| crystal | space group | system | theory | remark | result |
|---|---|---|---|---|---|
| magnesium monoxide | - | interstitial N diffusion, path: the lowest for long-range travel, charge -1 | DFT (PBEsol) | a rival form or path lies close; not checked against measurements | pressure derivative of the migration barrier, dE_m/dP 1.4 Å^3; dE_m/dε for in-plane biaxial strain, (001) plane (ε > 0 in tension, min. over orientations) -153 meV/%; rate of change of the diffusion barrier with equibiaxial tensile strain in the (001) plane, highest value over orientations 48 meV/%; minimum strain derivative of the migration barrier over orientations, uniaxial stress along [110] (tensile strain positive) -123 meV/%; max. dE_m/dε over orientations (uniaxial stress ∥ [110], tensile ε > 0) 22 meV/% |
| monoclinic hafnium(IV) oxide | - | diffusion of the Sn<sub>Hf</sub>-V<sub>Hf</sub> complex, path: the lowest for long-range travel along one line, charge -4 | DFT (PBEsol) | a rival form or path lies close; not checked against measurements | pressure derivative of the migration barrier, dE_m/dP -0.3 Å^3; biaxial strain sensitivity of the activation energy for migration, (001) plane, tension positive -215 meV/%; strain coefficient of the migration energy under uniaxial tension along [100] -112 meV/% |
| monoclinic zirconium(IV) oxide | - | interstitial In diffusion, path: the lowest for long-range travel within one plane, charge +1 | hybrid DFT (HSE06) | a rival form or path lies close; not checked against measurements | pressure derivative of the migration barrier, dE_m/dP 3.9 Å^3; biaxial strain sensitivity of the activation energy for migration, (001) plane, tension positive 75 meV/%; strain coefficient of the migration energy under uniaxial tension along [100] 55 meV/% |
| indium monophosphide | - | diffusion of the Ti<sub>In</sub>-V<sub>In</sub> complex, path: the lowest for long-range travel, charge -2 | DFT (r2SCAN) | this method missed its lab check | pressure derivative of the migration barrier, dE_m/dP 1.4 Å^3; dE_m/dε for in-plane biaxial strain, (001) plane (ε > 0 in tension, min. over orientations) -46 meV/%; rate of change of the diffusion barrier with equibiaxial tensile strain in the (001) plane, highest value over orientations 62 meV/%; minimum strain derivative of the migration barrier over orientations, uniaxial stress along [110] (tensile strain positive) -30 meV/%; max. dE_m/dε over orientations (uniaxial stress ∥ [110], tensile ε > 0) 43 meV/% |
| MnP-type nickel monosilicide | Pnma | diffusion of the Sn<sub>Ni</sub>-V<sub>Ni</sub> complex, path: the lowest for long-range travel along one line | DFT (r2SCAN) | a rival form or path lies close; not checked against measurements | pressure derivative of the migration barrier, dE_m/dP 4.6 Å^3; biaxial strain sensitivity of the activation energy for migration, (001) plane, tension positive -151 meV/%; strain coefficient of the migration energy under uniaxial tension along [100] -101 meV/% |
| elemental silicon | - | interstitial Na diffusion, path: the lowest for long-range travel, charge +1 | hybrid DFT (HSE06) | the same calculation in r2SCAN missed its lab check | pressure derivative of the migration barrier, dE_m/dP 3.4 Å^3; biaxial strain sensitivity of the activation energy for migration, (001) plane, tension positive -26 meV/%; minimum strain derivative of the migration barrier over orientations, uniaxial stress along [110] (tensile strain positive) -50 meV/%; max. dE_m/dε over orientations (uniaxial stress ∥ [110], tensile ε > 0) 26 meV/% |
| germanium | - | interstitial Be diffusion, path: the lowest for long-range travel, charge +2 | DFT (PBEsol) | the same calculation in r2SCAN missed its lab check | pressure derivative of the migration barrier, dE_m/dP -2.8 Å^3; biaxial strain sensitivity of the activation energy for migration, (001) plane, tension positive 14 meV/%; strain coefficient of the migration energy under uniaxial tension along [110] 7 meV/% |
| alpha-Al2O3 | R-3c | Zn migration by the interstitial mechanism, path: the lowest for long-range travel, charge +2 | hybrid DFT (HSE06) | a rival form or path lies close; not checked against measurements | pressure derivative of the migration barrier, dE_m/dP 9.3 Å^3; biaxial strain sensitivity of the activation energy for migration, (001) plane, tension positive 18 meV/%; minimum strain derivative of the migration barrier over orientations, uniaxial stress along [100] (tensile strain positive) -18 meV/%; max. dE_m/dε over orientations (uniaxial stress ∥ [100], tensile ε > 0) 27 meV/% |
| α-quartz GeO2 | P3121 | As migration by the interstitial mechanism, path: the lowest for long-range travel along one line, charge +3 | DFT (PBEsol) | a rival form or path lies close; not checked against measurements | pressure derivative of the migration barrier, dE_m/dP -7.0 Å^3; biaxial strain sensitivity of the activation energy for migration, (001) plane, tension positive 30 meV/%; minimum strain derivative of the migration barrier over orientations, uniaxial stress along [100] (tensile strain positive) -16 meV/%; max. dE_m/dε over orientations (uniaxial stress ∥ [100], tensile ε > 0) 51 meV/% |
| copper | - | vacancy-mediated vanadium diffusion on the Cu sublattice, path: the lowest for long-range travel | RPBE | the same calculation in PBEsol missed its lab check | pressure derivative of the migration barrier, dE_m/dP 1.8 Å^3; dE_m/dε for in-plane biaxial strain, (111) plane (ε > 0 in tension, min. over orientations) -23 meV/%; rate of change of the diffusion barrier with equibiaxial tensile strain in the (111) plane, highest value over orientations -15 meV/%; minimum strain derivative of the migration barrier over orientations, uniaxial stress along [100] (tensile strain positive) -56 meV/%; max. dE_m/dε over orientations (uniaxial stress ∥ [100], tensile ε > 0) 31 meV/% |
| Rh | Fm-3m | Zn migration by the vacancy mechanism, path: the lowest for long-range travel, on Rh's site, paired with a vacancy of Rh | RPBE | a rival form or path lies close; the same calculation in PBEsol missed its lab check | pressure derivative of the migration barrier, dE_m/dP 2.2 Å^3; dE_m/dε for in-plane biaxial strain, (111) plane (ε > 0 in tension, min. over orientations) -63 meV/%; rate of change of the diffusion barrier with equibiaxial tensile strain in the (111) plane, highest value over orientations -43 meV/%; minimum strain derivative of the migration barrier over orientations, uniaxial stress along [100] (tensile strain positive) -100 meV/%; max. dE_m/dε over orientations (uniaxial stress ∥ [100], tensile ε > 0) 30 meV/% |
| beta-trisilicon tetranitride | - | interstitial B diffusion, path: the lowest for long-range travel along one line, charge -1 | DFT (PBEsol) | a rival form or path lies close; not checked against measurements | pressure derivative of the migration barrier, dE_m/dP 3.9 Å^3; biaxial strain sensitivity of the activation energy for migration, (001) plane, tension positive -432 meV/%; minimum strain derivative of the migration barrier over orientations, uniaxial stress along [100] (tensile strain positive) -215 meV/%; max. dE_m/dε over orientations (uniaxial stress ∥ [100], tensile ε > 0) -44 meV/% |
| 3C-carborundum | - | diffusion of the N<sub>Si</sub>-V<sub>Si</sub> complex, path: the lowest for long-range travel, charge -1 | DFT (PBEsol) | a rival form or path lies close; not checked against measurements | pressure derivative of the migration barrier, dE_m/dP 8.6 Å^3; dE_m/dε for in-plane biaxial strain, (001) plane (ε > 0 in tension, min. over orientations) -216 meV/%; rate of change of the diffusion barrier with equibiaxial tensile strain in the (001) plane, highest value over orientations -74 meV/%; minimum strain derivative of the migration barrier over orientations, uniaxial stress along [110] (tensile strain positive) -220 meV/%; max. dE_m/dε over orientations (uniaxial stress ∥ [110], tensile ε > 0) 141 meV/% |
| iridium | - | diffusion of the Mo<sub>Ir</sub>-V<sub>Ir</sub> complex, path: the lowest for long-range travel | RPBE | a rival form or path lies close; the same calculation in PBEsol missed its lab check | pressure derivative of the migration barrier, dE_m/dP 3.2 Å^3; dE_m/dε for in-plane biaxial strain, (111) plane (ε > 0 in tension, min. over orientations) -100 meV/%; rate of change of the diffusion barrier with equibiaxial tensile strain in the (111) plane, highest value over orientations -100 meV/%; minimum strain derivative of the migration barrier over orientations, uniaxial stress along [100] (tensile strain positive) -148 meV/%; max. dE_m/dε over orientations (uniaxial stress ∥ [100], tensile ε > 0) 29 meV/% |
| gallium monoarsenide | - | interstitial Mg diffusion, path: the lowest for long-range travel, charge +2 | hybrid DFT (HSE06) | a rival form or path lies close; the same calculation in r2SCAN missed its lab check | pressure derivative of the migration barrier, dE_m/dP 3.4 Å^3; biaxial strain sensitivity of the activation energy for migration, (001) plane, tension positive -18 meV/%; minimum strain derivative of the migration barrier over orientations, uniaxial stress along [110] (tensile strain positive) -25 meV/%; max. dE_m/dε over orientations (uniaxial stress ∥ [110], tensile ε > 0) 8 meV/% |
| cubic diamond (carbon) | - | diffusion of the As<sub>C</sub>-V<sub>C</sub> complex, path: the lowest for long-range travel, charge -1 | DFT (PBEsol) | depends on the cell's size; a rival form or path lies close; the same calculation in r2SCAN missed its lab check | pressure derivative of the migration barrier, dE_m/dP 4.9 Å^3; dE_m/dε for in-plane biaxial strain, (001) plane (ε > 0 in tension, min. over orientations) -424 meV/%; rate of change of the diffusion barrier with equibiaxial tensile strain in the (001) plane, highest value over orientations 135 meV/%; minimum strain derivative of the migration barrier over orientations, uniaxial stress along [110] (tensile strain positive) -270 meV/%; max. dE_m/dε over orientations (uniaxial stress ∥ [110], tensile ε > 0) 317 meV/% |
| CuAu-I ordered InGaAs<sub>2</sub> | - | interstitial Ge diffusion, an ordered alloy, path: the lowest for long-range travel within one plane, charge +2 | DFT (r2SCAN) | a rival form or path lies close; not checked against measurements | pressure derivative of the migration barrier, dE_m/dP 3.1 Å^3; biaxial strain sensitivity of the activation energy for migration, (001) plane, tension positive -51 meV/%; (∂E<sub>m</sub>/∂ε)_min over orientations, uniaxial stress along [100] in the tetragonal setting, tension positive -89 meV/%; maximum strain derivative of the migration barrier over orientations, for tensile strain under uniaxial stress along [100] of the tetragonal cell 39 meV/% |
| bixbyite diindium trioxide | - | diffusion of the S<sub>O</sub>-V<sub>O</sub> complex, path: the lowest for long-range travel, charge +2 | DFT (PBEsol) | a rival form or path lies close; not checked against measurements | pressure derivative of the migration barrier, dE_m/dP 8.3 Å^3; dE_m/dε for in-plane biaxial strain, (001) plane (ε > 0 in tension, min. over orientations) -127 meV/%; rate of change of the diffusion barrier with equibiaxial tensile strain in the (001) plane, highest value over orientations -40 meV/%; minimum strain derivative of the migration barrier over orientations, uniaxial stress along [110] (tensile strain positive) -106 meV/%; max. dE_m/dε over orientations (uniaxial stress ∥ [110], tensile ε > 0) 37 meV/% |
| wolfram | - | diffusion of the Zn<sub>W</sub>-V<sub>W</sub> complex, path: the lowest for long-range travel | DFT (PBEsol) | this method missed its lab check | pressure derivative of the migration barrier, dE_m/dP 0.9 Å^3; dE_m/dε for in-plane biaxial strain, (110) plane (ε > 0 in tension, min. over orientations) -73 meV/%; rate of change of the diffusion barrier with equibiaxial tensile strain in the (110) plane, highest value over orientations 39 meV/%; minimum strain derivative of the migration barrier over orientations, uniaxial stress along [100] (tensile strain positive) -10 meV/%; max. dE_m/dε over orientations (uniaxial stress ∥ [100], tensile ε > 0) -3 meV/% |
| hafnium zirconate | Pc | interstitial C diffusion, an ordered alloy, path: the lowest for long-range travel along one line, charge +4 | DFT (PBEsol) | a rival form or path lies close; not checked against measurements | pressure derivative of the migration barrier, dE_m/dP -2.7 Å^3; biaxial strain sensitivity of the activation energy for migration, (001) plane, tension positive 22 meV/%; strain coefficient of the migration energy under uniaxial tension along [100] 20 meV/% |
| gold | - | interstitial H diffusion, path: the lowest for long-range travel | DFT (r2SCAN) | the same calculation in PBEsol missed its lab check | pressure derivative of the migration barrier, dE_m/dP -0.4 Å^3; biaxial strain sensitivity of the activation energy for migration, (111) plane, tension positive 2 meV/%; minimum strain derivative of the migration barrier over orientations, uniaxial stress along [100] (tensile strain positive) -2 meV/%; max. dE_m/dε over orientations (uniaxial stress ∥ [100], tensile ε > 0) 5 meV/% |
| Nb | Im-3m | Re migration by the vacancy mechanism, path: the lowest for long-range travel, on Nb's site, paired with a vacancy of Nb | RPBE | the same calculation in PBEsol missed its lab check | pressure derivative of the migration barrier, dE_m/dP 0.7 Å^3; dE_m/dε for in-plane biaxial strain, (110) plane (ε > 0 in tension, min. over orientations) -34 meV/%; rate of change of the diffusion barrier with equibiaxial tensile strain in the (110) plane, highest value over orientations 27 meV/%; strain coefficient of the migration energy under uniaxial tension along [100] -2 meV/% |
| hcp cobalt metal | - | interstitial He diffusion, path: the lowest for long-range travel | RPBE | a rival form or path lies close; this method missed its lab check | pressure derivative of the migration barrier, dE_m/dP 0.6 Å^3; biaxial strain sensitivity of the activation energy for migration, (001) plane, tension positive 37 meV/%; minimum strain derivative of the migration barrier over orientations, uniaxial stress along [100] (tensile strain positive) -3 meV/%; max. dE_m/dε over orientations (uniaxial stress ∥ [100], tensile ε > 0) 17 meV/% |
| monoclinic gallium sesquioxide | - | interstitial Mn diffusion, path: the lowest for long-range travel along one line, charge +2 | hybrid DFT (HSE06) | a rival form or path lies close; not checked against measurements | pressure derivative of the migration barrier, dE_m/dP -4.1 Å^3 |
| nickel | - | interstitial F diffusion, path: the lowest for long-range travel | RPBE | a loosely converged saddle; this method missed its lab check | pressure derivative of the migration barrier, dE_m/dP -0.5 Å^3; dE_m/dε for in-plane biaxial strain, (111) plane (ε > 0 in tension, min. over orientations) 7 meV/%; rate of change of the diffusion barrier with equibiaxial tensile strain in the (111) plane, highest value over orientations 9 meV/%; strain coefficient of the migration energy under uniaxial tension along [100] 2 meV/% |
| gallium mononitride | - | interstitial H diffusion, path: the lowest for long-range travel within one plane, charge +1 | DFT (r2SCAN) | a rival form or path lies close; not checked against measurements | pressure derivative of the migration barrier, dE_m/dP -4.3 Å^3; biaxial strain sensitivity of the activation energy for migration, (001) plane, tension positive 87 meV/%; minimum strain derivative of the migration barrier over orientations, uniaxial stress along [100] (tensile strain positive) -6 meV/%; max. dE_m/dε over orientations (uniaxial stress ∥ [100], tensile ε > 0) 100 meV/% |
| α-elemental tantalum | - | diffusion of the Sn<sub>Ta</sub>-V<sub>Ta</sub> complex, path: the lowest for long-range travel | DFT (r2SCAN) | a rival form or path lies close; the same calculation in PBEsol missed its lab check | pressure derivative of the migration barrier, dE_m/dP 0.3 Å^3; dE_m/dε for in-plane biaxial strain, (110) plane (ε > 0 in tension, min. over orientations) -59 meV/%; rate of change of the diffusion barrier with equibiaxial tensile strain in the (110) plane, highest value over orientations 39 meV/%; minimum strain derivative of the migration barrier over orientations, uniaxial stress along [100] (tensile strain positive) -9 meV/%; max. dE_m/dε over orientations (uniaxial stress ∥ [100], tensile ε > 0) 3 meV/% |
| aluminium nitride | - | diffusion of the P<sub>N</sub>-V<sub>N</sub> complex, path: the lowest for long-range travel within one plane, charge +1 | hybrid DFT (HSE06) | a rival form or path lies close; not checked against measurements | pressure derivative of the migration barrier, dE_m/dP 4.6 Å^3; biaxial strain sensitivity of the activation energy for migration, (001) plane, tension positive -21 meV/%; minimum strain derivative of the migration barrier over orientations, uniaxial stress along [100] (tensile strain positive) -47 meV/%; max. dE_m/dε over orientations (uniaxial stress ∥ [100], tensile ε > 0) 53 meV/% |
| disilicon dinitride oxide | Cmc2<sub>1</sub> | interstitial Ru diffusion, path: the lowest for long-range travel along one line, charge +1 | hybrid DFT (HSE06) | a rival form or path lies close; not checked against measurements | pressure derivative of the migration barrier, dE_m/dP 6.0 Å^3 |
| α-titanium | - | diffusion of the Ag<sub>Ti</sub>-V<sub>Ti</sub> complex, path: the lowest for long-range travel within one plane | DFT (r2SCAN) | a rival form or path lies close; the same calculation in PBEsol missed its lab check | pressure derivative of the migration barrier, dE_m/dP 0.4 Å^3; biaxial strain sensitivity of the activation energy for migration, (001) plane, tension positive -37 meV/%; minimum strain derivative of the migration barrier over orientations, uniaxial stress along [100] (tensile strain positive) -52 meV/%; max. dE_m/dε over orientations (uniaxial stress ∥ [100], tensile ε > 0) 70 meV/% |
| aluminium arsenide | - | interstitial O diffusion, path: the lowest for long-range travel, charge -2 | hybrid DFT (HSE06) | a rival form or path lies close; not checked against measurements | pressure derivative of the migration barrier, dE_m/dP -4.8 Å^3; dE_m/dε for in-plane biaxial strain, (001) plane (ε > 0 in tension, min. over orientations) 12 meV/%; rate of change of the diffusion barrier with equibiaxial tensile strain in the (001) plane, highest value over orientations 48 meV/%; minimum strain derivative of the migration barrier over orientations, uniaxial stress along [110] (tensile strain positive) -63 meV/%; max. dE_m/dε over orientations (uniaxial stress ∥ [110], tensile ε > 0) 75 meV/% |